Calculated properties

| Compound | System | Method | Remark | Thermochemical onset at 0 K [eV] |
|---|---|---|---|---|
| reaction ZrF2Cl(g) + e⁻ → ZrFCl⁺(g) + F(g) + 2e⁻ | - | r2SCAN-D4//ωB97X-D3(BJ) | not checked against measurements | 14.08 |
| gas-phase DEA channel FSO3H + e⁻ → HOSFO⁻ (as loosely bound fragments) + O | parent molecule: fluorosulfonic acid | CCSD(T)//ωB97X-D3(BJ) | not checked against measurements | 2.16 |
| gas-phase ion-pair formation e⁻ + SiCl2(OSiMe3) → SiCl2⁻ + OSiMe3⁺ (rearranged) + e⁻ | - | B2GP-PLYP-D3(BJ)//ωB97X-D3(BJ) | not checked against measurements | 8.75 |
| F atom elimination from C6F14 upon gas-phase electron capture to leave the CF3CFCF2CF2CF2CF3⁻ anion | parent molecule: perfluorohexane | PBE0-D3(BJ)//ωB97X-D3(BJ) | not checked against measurements | 2.12 |
| gas-phase dissociative electron attachment e⁻ + Ir(C5Me5)(C2H4) → Ir(C2H4)⁻ + C5Me5 | - | B2GP-PLYP-D3(BJ)//ωB97X-D3(BJ) | not checked against measurements; a ground state's spin is unsure | 3.95 |
| gas-phase dissociative ionization e⁻ + MoO2(Me-amd) → MoO2⁺ + Me-amd + 2 e⁻ | Me-amd: N,N'-dimethylacetamidinato | B2GP-PLYP-D3(BJ)//ωB97X-D3(BJ) | not checked against measurements; spin-contaminated | 13.89 |
| the gas-phase dissociative electron attachment e⁻ + GeCl2(OH) → GeCl(OH)⁻ + Cl | - | PBE0-D3(BJ)//ωB97X-D3(BJ) | not checked against measurements | 1.10 |
| gas-phase ion-pair formation e⁻ + ZrCl(OMe) → ZrCl⁺ + OCH3⁻ + e⁻ | - | PBE0-D3(BJ)//ωB97X-D3(BJ) | not checked against measurements; a ground state's spin is unsure | 10.27 |
| H⁻ + SiBr3⁺ ion-pair channel of gas-phase SiHBr3 under electron impact | - | B2GP-PLYP-D3(BJ)//ωB97X-D3(BJ) | not checked against measurements | 10.68 |
| gas-phase dissociative ionization e⁻ + Pt(MeCp) → Pt⁺ + MeCp + 2 e⁻ | - | PBE0-D3(BJ)//ωB97X-D3(BJ) | not checked against measurements | 11.61 |
| gas-phase dissociative electron attachment e⁻ + MoCp2Br2 → MoCpBr2⁻ + Cp | - | PBE0-D3(BJ)//ωB97X-D3(BJ) | not checked against measurements | 0.82 |
| gas-phase dissociative ionization e⁻ + Ni(CO)2(NMe3) → Ni(CO)2 + NMe3⁺ + 2 e⁻ | - | PBE0-D3(BJ)//ωB97X-D3(BJ) | not checked against measurements | 8.57 |
| formation of the LaI2⁺/OH⁻ ion pair in electron collisions with free LaI2(OH) molecules | - | ωB97M-V//ωB97X-D3(BJ) | not checked against measurements | 9.85 |
| gas-phase dissociative electron attachment e⁻ + MoO(NMe2) → MoO⁻ + NMe2 | - | r2SCAN-D4//ωB97X-D3(BJ) | not checked against measurements; a ground state's spin is unsure | 2.62 |
| gas-phase dissociative ionization e⁻ + ZrCpMe2 → ZrCpMe⁺ + CH3 + 2 e⁻ | - | CCSD(T)//ωB97X-D3(BJ) | not checked against measurements | 8.81 |
| the gas-phase dissociative electron attachment e⁻ + i-C3F7I → CF3CFI⁻ + CF3 | parent molecule: heptafluoro-2-iodopropane | ωB97M-V//ωB97X-D3(BJ) | not checked against measurements | 1.54 |
| gas-phase dissociative electron attachment e⁻ + ZnEt(NHtBu) → ZnEt + NHtBu⁻ | - | ωB97M-V//ωB97X-D3(BJ) | not checked against measurements | 2.59 |
| gas-phase dissociative electron attachment e⁻ + HNEtMe → NEtMe⁻ + H | parent molecule: ethylmethylamine | r2SCAN-D4//ωB97X-D3(BJ) | not checked against measurements | 3.18 |
| I atom elimination from CClI upon gas-phase electron capture to leave the CCl⁻ anion | - | PBE0-D3(BJ)//ωB97X-D3(BJ) | not checked against measurements | 0.74 |
| gas-phase ion-pair formation e⁻ + Zr(OEt) → Zr⁺ + OEt⁻ + e⁻ | - | CCSD(T)//ωB97X-D3(BJ) | not checked against measurements; an atom's spin-orbit lowering may be too small | 9.92 |
| gas-phase dissociative ionization e⁻ + BMe(NMe2) → B(NMe2)⁺ + CH3 + 2 e⁻ | - | B2GP-PLYP-D3(BJ)//ωB97X-D3(BJ) | not checked against measurements | 11.12 |
| the gas-phase dissociative electron attachment e⁻ + Zr(O)H2 → ZrH2 + O⁻ | - | CCSD(T)//ωB97X-D3(BJ) | not checked against measurements; some of this molecule's thresholds have a large triples correction | 6.70 |
| F atom elimination from TiF(NH2) upon gas-phase electron capture to leave the Ti(NH2)⁻ anion | - | CCSD(T)//ωB97X-D3(BJ) | not checked against measurements | 5.78 |
| Br⁻ production by DEA to gas-phase LaOBr with LaO as the neutral fragment | - | ωB97M-V//ωB97X-D3(BJ) | not checked against measurements | 1.09 |